DFT results

Rh occupying a single Si vacancy 3.1 Å below the δ-Ni₂Si(100) surface with Ni termination, indexed with b < a < c
functional: r2SCAN+rVV10 on rescaled rev-vdW-DF2 geometries
remark: the same calculation in rev-vdW-DF2 missed its lab check on pure metals; the clean slab may be magnetic; a whole plane shifted sideways, so it may depend on the slab's size
energy to replace one silicon atom with rhodium using the elemental solids as reservoirs: 2.68 eV

Sc in place of one Si atom 0.4 Å below the Si-terminated ZrSi2(021) surface, axes c < a < b
functional: RPBE on rescaled rev-vdW-DF2 geometries
remark: the same calculation in rev-vdW-DF2 missed its lab check on pure metals; run without spin, though it may be magnetic
energy to replace one silicon atom with scandium using the elemental solids as reservoirs: 0.48 eV
energy of segregation from the corresponding site 5.3 Å deep to this site (negative if favorable): -1.04 eV

diffusion of the pair of substitutional Ti and a vacancy on Ni sites along the (110) twin boundary in MnP-type NiSi
functional: r²SCAN
remark: not checked against measurements
defect segregation energy, E_seg, from the NiSi bulk to the boundary (negative for attraction): -1.34 eV

corundum (alumina), defect pair of lanthanum replacing aluminum and the copper interstitial (La_Al–Cuᵢ), charge 0, spin 1/2, about C1 symmetry, nucleus: La with 9 O at 2.15 to 2.95 Å, part of the defect, 2.78 Å from the atom with the most spin
functional: HSE06
remark: hardly checked against measurements for such a metal; this charge is never the stable one; the isotropic part lacks core polarization
¹³⁹La isotropic hyperfine coupling constant: 130 MHz
anisotropic ¹³⁹La hyperfine coupling constant b (A∥ = a + 2b): 19.6 MHz